Ga₂MnMg₆ (space group P-62m), (10-10) face, 6.9-Å-thick slab by MS1 (remark: not the ground state) -> magnetic moment 0.48 μB per atom
InY₃S (space group Cmcm), (100) face, 7.8-Å-thick slab by DFT-r2SCAN -> density of states within about 0.2 eV of the Fermi level 0.727 states/eV per atom
PtZrSi₂ (space group Cmcm), substitutional arsenic on the silicon site (As_{Si}) (3-fold site), substituted fraction x = 1/36 by HISS -> density of states within about 0.4 eV of the Fermi level 0.177 states/eV per atom
Sc₂GeO₅ (space group C2/c), neutral vacancy on the scandium sublattice (V_{Sc}) (site 3 of 3), simulation box of 48 atoms by HISS (remark: doubtful) -> calculated widest gap near the Fermi level 3.353 eV
MoW₃S₆Te₂ (space group P-6m2), neutral molybdenum on the tungsten site (Mo_{W}) (next to 6 Te), simulation box of 36 atoms by DFT-HSE06 -> calculated gap between filled and empty levels 0.063 eV
BaPdRhGe2 (space group I-4m2), Ag substituting for Pd, 1 in 5 by SG4 (remark: doubtful: it includes the strain energy of another functional's geometry) -> substitution energy 1.35 eV
KMnCO3F (space group P-6c2), neutral O vacancy, 42-atom cell by PBEsol+DMFT (remark: not the ground state) -> largest lasting moment of a d shell in the paramagnet 4.880 μB, largest instantaneous moment of a d shell 4.892 μB
Cr₄FeMgO₈ (space group Imm2), neutral interstitial hydrogen atom (Hᵢ), pure-element reservoirs, 28-atom supercell by TM (remark: doubtful: it includes the strain energy of another functional's geometry) -> formation energy 1.57 eV
Ga₄Se₃S (space group P-6m2), neutral gallium on the selenium site (Ga_{Se}) (site 3 of 3), simulation box of 48 atoms by HSE06+D3(BJ) -> calculated gap between filled and empty levels 0.000 eV
BiAuBaSe₃ (space group P2₁/m) by WC -> hole mass (harmonic mean over directions) 1.189 m_e
Rh₂S₃ (space group Pbcn), (010) face, 6.0-Å-thick slab by DFT-r2SCAN -> surface energy 1.19 J/m²
Au₆Zr₂Sc (space group C2/m) by DFT-r2SCAN -> density of states within about 0.2 eV of the Fermi level 0.376 states/eV per atom
wolframite-type MoMgO₄ (space group P2/c), (001) face, 7.3-Å-thick slab by r2SCAN+rVV10 -> surface energy 1.35 J/m²
Sn₅AuP₄ (space group I4/mmm) by DFT-r2SCAN -> lattice constant a 3.951 Å, lattice constant c 27.88 Å, density 6.978 g/cm³, mean distance to the nearest neighbour 2.738 Å, shortest distance between two atoms 2.717 Å
Al₃Sc₉O₂ (space group P-3m1), substitutional tin on the aluminum site (Sn_{Al}) (site 1 of 2), substituted fraction x = 1/6 by vdW-DF3-opt2 (remark: doubtful: it includes the strain energy of another functional's geometry) -> substitution energy -0.57 eV
PbZnTe2, neutral Zn vacancy in a sheet, 36-atom cell by DFT-r2SCAN -> height between the outermost atoms 5.291 Å, mean outward shift of the defect site's first shell of neighbours -0.320 Å, largest shift of a host atom 0.563 Å